PbGe3Te4 [R3m] | r²SCAN | median optical transition energy: 2.369 eV
ZnN6 [C2], pressure: 2 GPa | vdW-DF2 | median optical transition energy: 5.646 eV
Ga4P3Sb [I-42m] | GGA-PBEsol | median optical transition energy: 3.819 eV
SnS2O6 [P-3m1] | r²SCAN+D3(BJ) | median optical transition energy: 10.09 eV
Ag2BaSiS3Se [P1] | r²SCAN | median optical transition energy: 6.001 eV
CsPbI3 [Cmcm], +1.6% biaxial strain in the (001) plane | r²SCAN | median optical transition energy: 5.066 eV | energy relative to the unstrained structure: 1.430 meV per atom | average in-plane stress (tensile positive): 0.314 GPa
Sb2SO6 [Ccce] | GGA-PBEsol | median optical transition energy: 5.932 eV
LiICl2 [P63/mmc] | TASK | median optical transition energy: 8.795 eV
Hf2PbSrO6 [Imm2] | r²SCAN | median optical transition energy: 7.565 eV
Lu2S3 (lutetium sulfide) [Fddd] | mBEEF | median optical transition energy: 6.616 eV
Sc3YBN5 [Imm2] | evGW0@PBEsol | median optical transition energy: 4.114 eV
TiLi2Ag2S4 [I-42m], uniaxial [001] strain of +1% | GGA-PBEsol | median optical transition energy: 4.052 eV | energy relative to the unstrained structure: 0.174 meV per atom | σ_uniaxial (tensile > 0): 0.326 GPa